First-principles data

[DFT (PBE)] alpha-cristobalite-like CO2(001) surface (space group P41212), 4.2 Å film: ionization energy = 9.0 eV
[RPBE] SnGeSi(100) surface (space group Ima2), 6.2 Å film, hydrogen-capped: ionization energy = 4.6 eV
[DFT (PBEsol)] GeSiO4(100) surface (space group Cmmm), 12.1 Å film: ionization energy = 8.0 eV
[DFT (PBEsol)] La2O2Se(11-20) surface (space group P-3m1), 8.1 Å film: ionization energy = 4.2 eV
[DFT (PBE)] BC2N (space group P2221), (110) surface, 12.8 Å film: ionization energy = 5.5 eV
[DFT-LDA] gallium nitride GaN, (10-10)-oriented surface, 8.3 Å film: ionization energy = 5.9 eV; vs experimental value: GaN (P63mc): ionisation energy 7.5 eV (p-type; sum of electron affinity and band gap)
[DFT-LDA] indium gallium aluminum phosphide In2GaAl2P5 (space group R3m), (11-20)-oriented surface, 8.0 Å film: ionization energy = 5.7 eV
[DFT (PBE)] BaHfN2 (space group R3m), (11-20) surface, 5.5 Å film: ionization energy = 2.7 eV